Simulation summary

Crystal & Space group & Theory & ΔH_f [eV/atom] & experiment \\
\hline
ordered ZnTe₀.₂₅S₀.₇₅ & No. 160 & HSE06 & -0.82 & - \\
CuGaI₄ & No. 112 & r2SCAN+rVV10 & -0.45 & - \\
Gd2Si2O7 & P21/c & r2SCAN & -3.43 & - \\
La₆MoO₁₂ & No. 148 & r2SCAN & -3.44 & - \\
Ti₃Mo₁₃ & No. 38 & r2SCAN+rVV10 & -0.10 & - \\
La₂CdO₄ & No. 227 & r2SCAN & -2.79 & - \\
InAlBi2 & I-42d & r2SCAN & -0.04 & - \\
Sc₄C₂As & No. 63 & PBEsol & -0.83 & - \\
Ca₂ZnO₃ & No. 63 & r2SCAN & -2.58 & - \\
ZrNbHgC & No. 164 & r2SCAN & -0.55 & - \\
FeV2O6 & C2/m & HSE06 & -2.26 & FeV2O6 (phase not stated): formation enthalpy = -1899 kJ/mol (298 K) \\
In3Te2 & P-3m1 & r2SCAN & -0.24 & - \\
Ca₅MnO₆ & No. 12 & r2SCAN+U & -3.06 & - \\
CaZr2Pd9 & P4/mmm & r2SCAN & -0.77 & - \\
Sr₂FeTaO₆ & No. 14 & r2SCAN+U & -3.02 & - \\
AgZn₂InTe₄ & No. 82 & r2SCAN & -0.46 & - \\
CaAl₉TiO₁₅(BO₃) & No. 176 & r2SCAN & -3.27 & - \\
Ag₂HgGeSe₂S₂ & No. 5 & r2SCAN+rVV10 & -0.25 & - \\
CeB₂C & No. 166 & r2SCAN & -0.60 & - \\
HoFe2B2 & I4/mmm & r2SCAN+rVV10 & -0.39 & - \\
In₂C₄As₂N₂H₁₆S₇ & No. 15 & r2SCAN+rVV10 & -0.31 & - \\
InSb₂Te₄ & No. 166 & r2SCAN+rVV10 & -0.19 & - \\
V₂WCr & No. 71 & r2SCAN & 0.01 & - \\
Y2Co15Al2 & R-3m & r2SCAN & -0.13 & - \\